DFT results

[DFT-r2SCAN] low-density amorphous InGaZnO4 (5.24 g/cm³), Zn atom (neighbours O at 1.88, 1.92, 2.07 and 2.18 Å; H at 1.74 Å; nearest metal Zn at 2.72 Å; 1.74 Å from the defect) at an O vacancy holding two H (charge +1; as two H on metals; the missing O was bonded to 2 In and 2 Zn; nearest metals In at 2.0 Å, In at 2.2 Å, Zn at 2.2 Å, Zn at 2.3 Å and Ga at 3.4 Å) (remark: a learned potential made the glass; the isotropic part lacks core polarization; this form is never the stable one in HSE06): a_iso(⁶⁷Zn) = -54.1 MHz, smallest-magnitude ⁶⁷Zn A-tensor principal component = -40.3 MHz, zinc-67 principal hyperfine parameter A of intermediate magnitude = -48.7 MHz, ⁶⁷Zn HFC tensor principal value of greatest magnitude = -73.4 MHz
[DFT-r2SCAN] amorphous Ga-Zn-O with Ga:Zn = 1:1, Zn atom (neighbours O at 1.94, 1.95 and 1.96 Å; nearest metal Ga at 2.71 Å; 2.39 Å from the defect) at an O vacancy holding two H (charge +1; as H2; the missing O was bonded to 2 Ga and 2 Zn; nearest metals Ga at 1.9 Å, Zn at 2.4 Å, Zn at 3.0 Å, Zn at 3.0 Å and Ga at 3.1 Å) (remark: not checked against measurements; a learned potential made the glass; the isotropic part lacks core polarization; this form is never the stable one in HSE06): a_iso(⁶⁷Zn) = 126 MHz, smallest-magnitude ⁶⁷Zn A-tensor principal component = 119 MHz, zinc-67 principal hyperfine parameter A of intermediate magnitude = 121 MHz, ⁶⁷Zn HFC tensor principal value of greatest magnitude = 139 MHz
[LAK on r2SCAN geometries] amorphous Ga-Zn-O with Ga:Zn = 1:5, Zn atom (neighbours O at 2.01, 2.06 and 2.11 Å; nearest metal Zn at 2.92 Å; 2.1 Å from the defect) with the most spin in its sphere at an O vacancy (charge +1; the missing O was bonded to 4 Zn; nearest metals Zn at 1.8 Å, Zn at 2.1 Å, Zn at 2.3 Å, Zn at 2.5 Å and Zn at 3.4 Å) (remark: not checked against measurements; a learned potential made the glass; the isotropic part lacks core polarization; this form is never the stable one in HSE06): a_iso(⁶⁷Zn) = 291 MHz, smallest-magnitude ⁶⁷Zn A-tensor principal component = 281 MHz, zinc-67 principal hyperfine parameter A of intermediate magnitude = 285 MHz, ⁶⁷Zn HFC tensor principal value of greatest magnitude = 307 MHz
[LAK on r2SCAN geometries] amorphous indium gallium zinc oxide with an atomic ratio of In:Ga:Zn = 1:3:6, Zn atom (neighbours O at 1.90, 2.00 and 2.00 Å; nearest metal Zn at 2.84 Å; 1.88 Å from the defect) at an O vacancy (charge +1; the missing O was bonded to 1 Ga and 3 Zn; nearest metals Zn at 1.7 Å, Zn at 1.9 Å, Zn at 2.2 Å, Zn at 2.9 Å and Ga at 2.9 Å) (remark: not checked against measurements; a learned potential made the glass; the isotropic part lacks core polarization; this form is never the stable one in HSE06): a_iso(⁶⁷Zn) = 91.0 MHz, smallest-magnitude ⁶⁷Zn A-tensor principal component = 83.0 MHz, zinc-67 principal hyperfine parameter A of intermediate magnitude = 86.0 MHz, ⁶⁷Zn HFC tensor principal value of greatest magnitude = 103 MHz
[HSE06 on r2SCAN geometries] amorphous In-Zn-O with In:Zn = 1:3, Zn atom (neighbours O at 2.08, 2.09, 2.12, 2.12 and 2.18 Å; H at 1.89 Å; nearest metal Zn at 2.82 Å; 1.89 Å from the defect) at interstitial H (charge 0; as H on metal; nearest metals Zn at 1.9 Å, Zn at 2.2 Å, Zn at 2.7 Å, Zn at 2.7 Å and Zn at 2.9 Å) (remark: a learned potential made the glass; the isotropic part lacks core polarization; this form is never the stable one in HSE06): a_iso(⁶⁷Zn) = -20.9 MHz, smallest-magnitude ⁶⁷Zn A-tensor principal component = -10.6 MHz, zinc-67 principal hyperfine parameter A of intermediate magnitude = -25.2 MHz, ⁶⁷Zn HFC tensor principal value of greatest magnitude = -27.0 MHz
[LAK on r2SCAN geometries] amorphous indium gallium zinc oxide with an atomic ratio of In:Ga:Zn = 1:1:2, Zn atom (neighbours O at 2.03, 2.03, 2.07, 2.19 and 2.23 Å; H at 1.78 Å; nearest metal In at 3.13 Å; 1.78 Å from the defect) at interstitial H (charge 0; as H on metal; nearest metals Zn at 1.8 Å, Ga at 2.7 Å, Zn at 2.9 Å, In at 2.9 Å and In at 3.2 Å) (remark: a learned potential made the glass; the structure isn't a minimum in HSE06; the isotropic part lacks core polarization; this form is never the stable one in HSE06): a_iso(⁶⁷Zn) = -4.4 MHz, smallest-magnitude ⁶⁷Zn A-tensor principal component = -14.6 MHz, zinc-67 principal hyperfine parameter A of intermediate magnitude = -16.2 MHz, ⁶⁷Zn HFC tensor principal value of greatest magnitude = 17.4 MHz